Computed values

r2SCAN+rVV10 predicts that Cs$_6$OTe in No. 166 has a volume of 55.5 A^3/atom. r²SCAN gives CoNi$_7$Pt$_{13}$Cu$_4$Au$_3$ in No. 99 (remark: the magnetic order is undecided) a magnetic moment per atom of 0.47 Bohr magnetons per atom. r²SCAN gives Cs$_{20}$IrAs$_3$S$_{16}$F$_8$ in No. 5 a calculated band gap of 1.02 eV. HSE predicts that Li$_2$ZnSnSe$_2$S$_2$ in No. 7 has a calculated smallest valence-to-conduction band separation at the same k-point of 2.95 eV and a bandgap calculated with spin–orbit coupling (SOC) of 2.87 eV. HSE predicts that Y$_2$Zn$_2$S$_5$ in No. 15 has a calculated band gap of 3.52 eV. r2SCAN+rVV10 gives KPtGa$_4$Ge$_2$ (10-14) in No. 166 a work function φ of 3.91 eV. r2SCAN+rVV10 gives LiSiSe2 in P2/c a modulus of rigidity of 19 GPa and a Young's modulus of elasticity of 47 GPa. r²SCAN gives Zr$_6$C$_5$N (131) in No. 12 a surface energy σ of 1.64 J/m^2. HSE gives KScO$_2$ in No. 166 an enthalpy of formation of -2.86 eV/atom. HSE gives RaSiSe$_3$ in No. 62 a calculated band gap of 2.96 eV. r2SCAN+rVV10 predicts that Ge$_3$MoTe$_3$O$_2$F$_{16}$ in No. 5 has an energy relative to competing phases of -1 meV/atom. r²SCAN predicts that EuHg$_7$Zn$_8$Se$_8$S$_8$ (11-23) in No. 160 has a surface energy σ of 0.42 J/m^2. HSE06+D3 predicts that Sb2Se3 in R-3m has a magnetic moment per atom of 0.00 Bohr magnetons per atom. r²SCAN gives the (100) surface of alpha-NbO2 in I41/a a surface energy σ of 1.03 J/m^2. HSE gives CdTeO$_4$ in No. 60 a calculated smallest valence-to-conduction band separation at the same k-point of 2.91 eV. r²SCAN predicts that SrZnO2 in Pnma has a bulk modulus K of 104 GPa.